First-principles data

CaLaThB3N6 (P-1) by G0W0 with the Wannier-Mott model (from r²SCAN) (remark: with the binding by the Wannier-Mott model) => lowest zero-momentum exciton energy EX (G0W0/BSE) 3.08 eV
magnesium tetraborate (MgB4O7) (Cmcm, #63) by G0W0 with the Bethe-Salpeter equation (from r²SCAN) => lowest zero-momentum exciton energy EX (G0W0/BSE) 9.71 eV, calculated Eb of the optical-gap exciton 0.82 eV
Ca3Nb4O12F2 (R-3m) by G0W0 with the Bethe-Salpeter equation (from r²SCAN) => lowest zero-momentum exciton energy EX (G0W0/BSE) 4.04 eV, calculated Eb of the optical-gap exciton 0.73 eV
Cs5GeO3(NH)(NH2) (P1) by G0W0 with the Bethe-Salpeter equation (from r²SCAN) => lowest zero-momentum exciton energy EX (G0W0/BSE) 3.69 eV, calculated Eb of the optical-gap exciton 0.68 eV
rhombohedral lanthanum aluminum oxide (R-3c, #167) by G0W0 with the Bethe-Salpeter equation (from r²SCAN) => lowest zero-momentum exciton energy EX (G0W0/BSE) 6.06 eV, calculated Eb of the optical-gap exciton 0.34 eV
SrB2O3F2 (P321, #150) by G0W0 with the Bethe-Salpeter equation (from r²SCAN) => lowest zero-momentum exciton energy EX (G0W0/BSE) 9.90 eV, calculated Eb of the optical-gap exciton 0.95 eV
lithium metasilicate (Li2SiO3) (Cmc21, #36) by G0W0 with the Bethe-Salpeter equation (from r²SCAN) => lowest zero-momentum exciton energy EX (G0W0/BSE) 8.12 eV, calculated Eb of the optical-gap exciton 1.22 eV
RbScC2O6 (C2/c, #15) by G0W0 with the Bethe-Salpeter equation (from r²SCAN) => lowest zero-momentum exciton energy EX (G0W0/BSE) 5.80 eV, calculated Eb of the optical-gap exciton 1.83 eV